Rb + Sb system (two neutral atoms in free space), head-on approach along the lowest potential curve found, at the stated c.m. energy
functional: scalar-relativistic LDA
remark: not checked against measurements
minimum interatomic separation R_min in a collision at 1 eV: 2.338 Å
minimum interatomic separation R_min in a collision at 3 eV: 2.108 Å
minimum interatomic separation R_min in a collision at 10 eV: 1.820 Å
minimum interatomic separation R_min in a collision at 30 eV: 1.535 Å
minimum interatomic separation R_min in a collision at 100 eV: 1.215 Å
minimum interatomic separation R_min in a collision at 300 eV: 0.939 Å

Sc + Pb system (two neutral atoms in free space), head-on approach along the lowest potential curve found, at the stated c.m. energy
functional: scalar-relativistic r2SCAN
remark: not checked against measurements
minimum interatomic separation R_min in a collision at 300 eV: 0.894 Å
minimum interatomic separation R_min in a collision at 1000 eV: 0.649 Å
minimum interatomic separation R_min in a collision at 3000 eV: 0.459 Å

V + Ag system (two neutral atoms in free space), head-on approach along the lowest potential curve found, at the stated c.m. energy
functional: scalar-relativistic LDA
remark: not checked against measurements
minimum interatomic separation R_min in a collision at 1 eV: 1.836 Å
minimum interatomic separation R_min in a collision at 3 eV: 1.728 Å
minimum interatomic separation R_min in a collision at 10 eV: 1.532 Å
minimum interatomic separation R_min in a collision at 30 eV: 1.308 Å
minimum interatomic separation R_min in a collision at 100 eV: 1.043 Å
minimum interatomic separation R_min in a collision at 300 eV: 0.814 Å

Zr + Ta system (two neutral atoms in free space), head-on approach along the lowest potential curve found, at the stated c.m. energy
functional: scalar-relativistic ωB97M-V
remark: not checked against measurements; lacks spin-orbit coupling, which matters here
minimum interatomic separation R_min in a collision at 1 eV: 1.792 Å
minimum interatomic separation R_min in a collision at 3 eV: 1.720 Å
minimum interatomic separation R_min in a collision at 10 eV: 1.586 Å
minimum interatomic separation R_min in a collision at 30 eV: 1.401 Å
minimum interatomic separation R_min in a collision at 100 eV: 1.161 Å

Be + Al system (two neutral atoms in free space), head-on approach along the lowest potential curve found, at the stated c.m. energy
functional: scalar-relativistic MP2
remark: not checked against measurements
minimum interatomic separation R_min in a collision at 1 eV: 1.811 Å
minimum interatomic separation R_min in a collision at 3 eV: 1.573 Å
minimum interatomic separation R_min in a collision at 10 eV: 1.257 Å
minimum interatomic separation R_min in a collision at 30 eV: 0.910 Å
minimum interatomic separation R_min in a collision at 100 eV: 0.614 Å
minimum interatomic separation R_min in a collision at 300 eV: 0.4155 Å

Cr + Br system (two neutral atoms in free space), head-on approach along the lowest potential curve found, at the stated c.m. energy
functional: scalar-relativistic r2SCAN
remark: not checked against measurements
minimum interatomic separation R_min in a collision at 1 eV: 1.751 Å
minimum interatomic separation R_min in a collision at 3 eV: 1.678 Å
minimum interatomic separation R_min in a collision at 10 eV: 1.519 Å
minimum interatomic separation R_min in a collision at 30 eV: 1.303 Å
minimum interatomic separation R_min in a collision at 100 eV: 1.032 Å
minimum interatomic separation R_min in a collision at 300 eV: 0.796 Å

Si + I system (two neutral atoms in free space), head-on approach along the lowest potential curve found, at the stated c.m. energy
functional: scalar-relativistic MP2
remark: not checked against measurements
minimum interatomic separation R_min in a collision at 1 eV: 1.864 Å
minimum interatomic separation R_min in a collision at 3 eV: 1.787 Å
minimum interatomic separation R_min in a collision at 10 eV: 1.622 Å
minimum interatomic separation R_min in a collision at 30 eV: 1.392 Å
minimum interatomic separation R_min in a collision at 100 eV: 1.076 Å
minimum interatomic separation R_min in a collision at 300 eV: 0.809 Å

P + Te system (two neutral atoms in free space), head-on approach along the lowest potential curve found, at the stated c.m. energy
functional: scalar-relativistic ωB97M-V
remark: not checked against measurements
minimum interatomic separation R_min in a collision at 1 eV: 1.795 Å
minimum interatomic separation R_min in a collision at 3 eV: 1.727 Å
minimum interatomic separation R_min in a collision at 10 eV: 1.582 Å
minimum interatomic separation R_min in a collision at 30 eV: 1.372 Å
minimum interatomic separation R_min in a collision at 100 eV: 1.075 Å
minimum interatomic separation R_min in a collision at 300 eV: 0.813 Å